Computed values

compound; space group; system; method; remark; computed electronic band gap [eV]
Ge3C; R-3m; under biaxial strain of +0.8% in the (0001) plane; HISS; -; 0.00
ZrHfCTe; P63mc; -; HSE06; -; 0.00
AgCaP; P63/mmc; -; HSE06; -; 0.86
AgAuNb; Cmme; -; rMS-RPBEl; -; 0.00
In3P2Sb; P3m1; -; B3PW91; doubtful: the run may have ended in a false, metastable or unconverged electronic or spin state; 0.26
In2LaBa; P4/mmm; -; r2SCAN+SOC; -; 0.00
K3CsH4; I4/mmm; -; HISS; -; 3.95
BaCsF3; R3c; -; GW (G0W0 from PBEsol); -; 8.63